Calculated properties

Q: What does r2SCAN+U give for MgFeGeVO6 (space group P1)?
A: The shear modulus is 83 GPa and the Young's modulus is 216 GPa.

Q: What does GGA-PBEsol give for Ni8Pt3Zn (space group P4/mmm)?
A: The volume is 11.8 Å³ per atom.

Task: estimate the r²SCAN result for Fe2P-type Mn2P (space group P-62m) (remark: the magnetic order is undecided).
Answer: magnetic moment 1.37 μB per atom

Task: estimate the r²SCAN result for Co4GeSi (space group P3m1).
Answer: density 8.47 g/cm³, energy above competing phases 60 meV/atom, cohesive energy 4.71 eV/atom and states at Fermi level 0.57 per eV per atom

Q: What does r²SCAN give for diiridium trioxide (space group Pmn21)?
A: The density is 12.89 g/cm³, the energy above competing phases is 81 meV/atom, the cohesive energy is 5.33 eV/atom and the states at Fermi level is 0.56 per eV per atom.

Q: What does r²SCAN give for the Ti3W5Co2 (001) surface (space group P4/mmm)?
A: The surface energy is 2.52 J/m².

Task: estimate the r2SCAN+rVV10 result for MgAl2Se4 (space group I-42m).
Answer: magnetic moment 0.00 μB per atom

Task: estimate the r2SCAN+U result for diiron nickel tetraoxide (space group C2/m).
Answer: shear modulus 76 GPa and Young's modulus 202 GPa
Experiment gives NiFe2O4 (Fd-3m) a Young's modulus of 180 GPa. Experiment gives NiFe2O4 (trevorite, Fd-3m) a shear modulus of 71.3 GPa (ultrasonic).

Task: estimate the r2SCAN+rVV10 result for FeGeS2 (space group Pbcm).
Answer: volume 18.2 Å³ per atom

Task: estimate the HSE result for Al6WO12 (space group R-3).
Answer: Young's modulus in HSE06 417 GPa, shear modulus in HSE06 169 GPa and bulk modulus 260 GPa

Task: estimate the r2SCAN+rVV10 result for Co2PdTa4Se12 (space group C2/m).
Answer: volume 21.4 Å³ per atom

Task: estimate the r²SCAN result for MnAlSi (space group P4/nmm).
Answer: volume 13.9 Å³ per atom